monoclinic Au6RhZr2 in C2/m, No. 12 by PET-OMat-S (machine-learned potential) -> lowest zone-center optical phonon frequency (negative if imaginary) 57.02 1/cm